Calculations on RuV₈ (I4/mmm) with N12 (remark: doubtful: it includes the strain energy of another functional's geometry) yield a formation enthalpy of -0.1 eV atom⁻¹.

Calculations on the neutral Au vacancy (site 3 of 4) in Sn₄CuAu₃ (P3̄m1) (cell size N_atoms = 48) with r²SCAN yield a mean density of states in a window of roughly ±0.4 eV centred on EF of 0.347 states/eV per atom.

With r²SCAN, we obtain for Sn₃Pd₂Sr₃ (C2/m) a V/N of 28 A^3/atom.

With SOGGA, we obtain for CoIr₂Ru₂(112̄0) surface (R3m) (9.3-Å-thick slab) an electron work function of 4.7 eV.

Calculations on a neutral Ag vacancy (next to 6 Ag and 8 Ca) in Ca4Ag3Ge (R-3m) (32-atom cell, from the pure elements) with PBEsol yield a ΔEf of 0.7 eV.

With HSE06, we obtain for Co6LiZnGa4 (I4/mmm) a calculated energy gap of 0.0 eV.

With r2SCAN+D3(BJ), we obtain for Ca₅Sr₄Ba₄(100) surface (I4/m) (22.2-Å-thick slab) (remark: doubtful: it includes the strain energy of another functional's geometry) a surface energy γ of 0.4 J/m^2.

With PBEsol, we obtain for the neutral Si vacancy in Lu₅Si₃ (P6₃/mcm) (supercell size: 32 atoms, chemical potential limit: Lu-rich) a ΔEf of 1.2 eV.

With MACE-MPA-0 (machine-learned potential), we obtain for Ti6MoCu (I4/mmm) (remark: without LO-TO splitting) an ω_max(Γ) of 234 cm⁻¹.

With r²SCAN, we obtain for Cu2Au2In5Sn3 (Fmm2) a V/N of 23 A^3/atom.

Calculations on PdCa₂(101̄0) surface (P6̄2m) (6.8-Å-thick slab) with PBEsol yield a surface energy γ of 0.6 J/m^2.

With PBEsol, we obtain for beta-SnLi(001) surface (I4₁/amd) (4.3-Å-thick slab) a mean density of states in a window of roughly ±0.2 eV centred on EF of 0.559 states/eV per atom.

Calculations on LaSrGe₄ (I4̄m2) with PBEsol yield a formation enthalpy of -0.6 eV atom⁻¹.

Calculations on GaMn₃Hf₂ (P6₃/mmc) with SevenNet-l3i5 (machine-learned potential) yield a V/N of 15 A^3/atom.

Calculations on the neutral La vacancy (site 1 of 3) in Bi₂La₇SbN₂ (I4/mmm) (relative to the pure elements, supercell of 24 atoms) with PBEsol yield a ΔEf of 0.7 eV.

Calculations on ordered PbSe₀.₄Te₀.₆(100) surface (I4/mmm) (8.9-Å-thick slab) with r2SCAN+rVV10 yield a calculated smallest valence-to-conduction band gap at the same k-point of 1.104 eV.

Calculations on PtSnHfSe₆ (Cm) with OFR2 yield a hole conductivity effective mass (directional harmonic mean) of 0.476 m0.

With HSE06+D3(BJ), we obtain for the neutral S self-interstitial in ordered PtS₀.₆Se₁.₂Te₀.₂ (P3m1) (cell size N_atoms = 45) a mean density of states in a window of roughly ±0.4 eV centred on EF of 0.166 states/eV per atom.

Calculations on the neutral Te vacancy (site 1 of 4) in Pt₃VTe₈ (P3̄m1) (cell size N_atoms = 36) with rVV10 yield a mean density of states in a window of roughly ±0.4 eV centred on EF of 0.491 states/eV per atom, a spin polarization around the Fermi energy of 35.93 %, a net μ_spin per cell of 5.983 μB and a largest atomic spin magnetic moment of 2.009 μB.

Calculations on a Ga-for-Pd substitution in delafossite CoPdO₂ (R3̄m) (1 out of 7) with vdW-DF2 yield a mean density of states in a window of roughly ±0.4 eV centred on EF of 0.304 states/eV per atom.

With r²SCAN, we obtain for P substituting for C (site 2 of 4) in Zr6NbMoC8 (C2/m) (1 in 24) an a-axis length of 5.711 Å, a length of lattice vector b of 3.299 Å and an average distance from the dopant site to its 6 nearest neighbors of 2.494 Å.

Calculations on SnReMo₂S₈ (Imm2) with HSE06 yield a mean density of states in a window of roughly ±0.4 eV centred on EF of 0.056 states/eV per atom.

With MS1, we obtain for a two-dimensional structure of NbZr₂HfS₈ (C2/m) (thickness 1 layer) a mean density of states in a window of roughly ±0.2 eV centred on EF of 0.315 states/eV per atom.

Calculations on ordered Cd₀.₄Hg₀.₄Zn₀.₂Se₀.₄S₀.₆ (Cm) with MACE-MPA-0 (machine-learned potential) yield a formation enthalpy of -0.5 eV atom⁻¹.

Calculations on GaCu₂Ni₃(010) surface (Cmmm) (10.9-Å-thick slab) with BEEF-vdW (remark: doubtful: it includes the strain energy of another functional's geometry) yield a surface energy γ of 1.9 J/m^2.

Calculations on Fe₅Si(110) surface (P4/mmm) (7.9-Å-thick slab) with HSEsol yield an electron work function of 4.7 eV.

With HSE06, we obtain for AlZn₄Au₅(110) surface (P4/mmm) (4.5-Å-thick slab) (remark: doubtful: it includes the strain energy of another functional's geometry) a surface energy γ of 0.7 J/m^2.

With PET-MAD-S 1.6 (machine-learned potential), we obtain for Sb substituting for Sn (site 1 of 2) in HfSn2Pt2S10 (P3m1) (1 in 6) (remark: doubtful: it includes the strain energy of another functional's geometry) a substitution energy of 1.2 eV.

With PBEsol, we obtain for Zn₂CdSTeSe (Cm) an excess enthalpy over a mechanical mixture of P3m1 CdZn₂STe₂ and P3m1 CdZn₂SSe₂ of 5.951 meV/atom.

Calculations on the (100) surface of BiInO3 (Pna21) (6.0 Å film) with r²SCAN yield a surface energy γ of 0.8 J/m^2.

Calculations on the neutral S vacancy in InSc₄S₂ (Cmcm) (relative to the pure elements, supercell of 28 atoms) with HSE06 (remark: doubtful: it includes the strain energy of another functional's geometry) yield a ΔEf of 4.7 eV.

With HSE06, we obtain for ordered Cs₀.₅K₀.₅CdP (C2/m) a V/N of 31 A^3/atom.